Computed values

With rSCAN, we obtain for the CsCl-type LiAg(110) surface (space group Pm3̄m) (6.7 Å thick layer) (remark: doubtful: it includes the strain energy of another functional's geometry) a surface formation energy of 0.7 J/m².
Calculations on the rock salt PbSe(110) surface (17.6 Å thick layer) with rSCAN yield an IP of 4.9 eV.
Calculations on the point defect Pt_Li (3-fold site) in Li₂HfWO₆ (space group R3) (1 out of 8) with PBE yield a total magnetization of the cell of 0.998 Bohr magnetons and a highest spin moment of any atom of 0.742 Bohr magnetons.
Experimentally, bulk CdSnAs2 (chalcopyrite, I-42d) has a band gap of 0.26 eV (298 K). With HSE06+D3(BJ), we obtain for the chalcopyrite CdSnAs₂(110) surface (4.3 Å thick layer) a theoretical band gap of 1.7 eV.
Calculations on the neutral point defect Hf_Sn in HfSnO₄ (space group I4₁md) (calculated in a cell of 24 atoms) with HSE06@PBE yield a theoretical widest DOS gap near the Fermi level EF of 4.429 eV and a theoretical electronic gap between occupied and empty levels of 4.429 eV.
With LDA, we obtain for the (010) surface of CdAs (space group Pbca) (7.8 Å film) an electron affinity (EA) of 4.0 eV.
Calculations on the NbTe₄(110) surface (space group P4/mcc) (9.4 Å thick layer) with PET-OMat-S (machine-learned potential) yield a surface formation energy of 0.1 J/m².
Calculations on the IrCoAl₂(110) surface (space group Fm3̄m) (4.1 Å thick layer) with PBEsol yield a mean nearest-neighbor separation of 2.516 angstrom, a film thickness t from the outermost nuclear positions of 2.221 angstrom and a shortest interatomic contact of 2.511 angstrom.
With PET-OMat-S (machine-learned potential), we obtain for the point defect Al_Sn in half-Heusler HfNiSn (space group F4̄3m) (1 out of 8) a ΔE_sub of 0.3 eV.
With PBE, we obtain for the neutral point defect Zn_Si in ZnSiO₃ (space group C2/m) (calculated in a cell of 30 atoms) (remark: doubtful: the moment doesn't fit the electron count, so bands are partly filled on this k-mesh) a total magnetization of the cell of 1.833 Bohr magnetons and a highest spin moment of any atom of 0.312 Bohr magnetons.
Calculations on a two-dimensional (2D) nanosheet of PtS₂ (space group P3̄m1) (thickness 1 layer) with optB88-vdW yield an IP of 6.7 eV.
Calculations on rhombohedral perovskite LaGaO₃ with PBE yield a Hill shear modulus of 75.33 GPa, a Young's modulus E in the Hill approximation of 195.5 GPa, an elastic constant C11 of 278.7 GPa, an elastic constant C12 of 124.8 GPa, an elastic constant C13 of 90.50 GPa and an elastic constant C33 of 279.4 GPa.